Within Boltzmann equation in PBEsol, Cr3BO6 (Pnma) (temperature: 300) (remark: without scattering by spins) is found to have a mean κ_L at room temperature (BTE, PBEsol) of 27.49 W/m-K, a lattice thermal conductivity along the least conductive direction at room temperature (BTE, PBEsol) of 23.65 W/m-K and a ratio of highest to lowest directional lattice thermal conductivity at room temperature from the Boltzmann transport equation with PBEsol of 1.39.
Within AMSET without the carriers' screening of phonons (r2SCAN's bands fitted to HSE06's, with spin-orbit coupling), zinc-blende InP (F-43m) is found to have a POP share of the total electron scattering rate at 600 K (pure crystal) of 95 %, an n-type power factor anisotropy at 600 K (AMSET, best-axis peak over worst-axis value at the same doping) of 1.0, an AMSET-calculated best-axis power factor (PF) at 600 K, maximized over electron concentration of 8.3 μW/(cm K²), an electrical conductivity σ calculated with AMSET for 10¹⁹ cm⁻³ electron doping at 600 K of 571 S/cm and an electron drift mobility μ computed using AMSET at a carrier density of 10¹⁹ cm⁻³ and 600 K of 356 cm²/(V s).
Na7Cd2 (P-3m1) was studied in r2SCAN+rVV10, from the optical spectrum, where its plasma frequency of the Drude term equals 5.07 eV.
Zr4RhSi (I422) was studied in r²SCAN, where its net magnetization equals 0.00 μB per atom.
Within r²SCAN, a (10-10)-oriented YMn6Sn4Ge2 surface (P6/mmm) is found to have a γ_surf of 1.01 J/m^2.
In3CrO6 (R-3) was studied in r2SCAN+DMFT at 600 K with no U on the anions, where its E(α = 5 μm⁻¹) in DMFT (insulator) equals 2.7 eV, its DMFT solar absorptance of an insulating film 200 nm thick equals 23 %, its absorption coefficient at a wavelength of 633 nm from dynamical mean-field theory equals 1.0 per μm and its 633 nm optical reflectivity within DMFT equals 17 %.
Within GGA-PBEsol, cherepanovite (RhAs) is found to have a net magnetization of 0.00 μB per atom.
Within GGA-PBEsol, the (100) surface of Ca3Ni4Si4 (Immm) (no spin) is found to have a γ_surf of 1.30 J/m^2.